First-principles data

At the r2SCAN+rVV10 shifted to the HSE06 gap level, BaZrCl6 [C2/c, monoclinic] shows a n (E ∥ b, λ = 589 nm) of 1.87, a refractive index at 589 nm at 39° to the c axis of 1.87 and a RI at 589 nm (vibration direction 41° from a) of 1.91.